DFT results

PBEsol+DMFT gives Gd5V2O12 (C2, #5) a largest lasting moment of a d shell in the paramagnet of 0.845 μB and a largest instantaneous moment of a d shell of 1.577 μB.
vdW-DF2 predicts that the (11-20) surface of CdZn2S3 (R3m) (5.8 Å film) has an ionization energy of 6.42 eV.
SOGGA predicts that ScTi3Co2Ni6 (Cm, #8) (remark: doubtful: it includes the strain energy of another functional's geometry) has a formation energy of -0.38 eV/atom.
HISS gives the (001) surface of CdAs2 (P41212) (15.4 Å film) an ionization energy of 5.13 eV.
BEEF-vdW predicts that the (110) surface of RhCo2Al3 (P4/mmm) (8.2 Å film) (remark: doubtful: it includes the strain energy of another functional's geometry) has a surface energy of 2.11 J/m2.
PET-OMat-S (machine-learned potential) gives BaMg5Ni2 (C2/m, #12) a volume of 22.7 Å³/atom.
r2SCAN+D3(BJ) gives a Be_Se center (site 1 of 2) in ε-GaSe (1 in 16) a lattice constant a of 3.754 Å, a lattice constant c of 15.91 Å, a mean distance from the doped site to its 3 nearest neighbours of 2.307 Å and a change in volume per atom of -1.115 %.
DFT-r2SCAN gives Mn2PtNi6 (C2/m, #12) a net magnetic moment of 1.32 μB/atom.
BEEF-vdW gives a Ta_Nb center (3-fold site) in Nb2CuCS2 (P3m1, #156) (1 in 8) (remark: doubtful: it includes the strain energy of another functional's geometry) a substitution energy of 0.12 eV.
DFT-r2SCAN gives Mn4PdNi5 (Pmmm) (remark: doubtful: it relaxed to a cell whose proportions differ from the given one's by over 8%) a net magnetic moment of 1.98 μB/atom.
DFT-HSE06 predicts that Rh2CoAl (Fm-3m, #225) has a density of states within about 0.2 eV of the Fermi level of 0.288 states/eV per atom, a spin polarisation near the Fermi level of 9.14 % and a largest spin moment on one atom of 2.359 μB.
vdW-DF-C09 gives BaSc2Se4O12 (P-1, #2) a calculated widest gap near the Fermi level of 3.975 eV and a calculated gap between filled and empty levels of 3.975 eV.